First-principles data

With DFT-LDA, we obtain for Ga2AlSbAs2 [C2, No. 5] a volume per atom of 24.0 Å3/atom.
With DFT (PBEsol), we obtain for a (10-10)-oriented film of Ru (about 12 Å thick) a work function φ of 4.93 eV.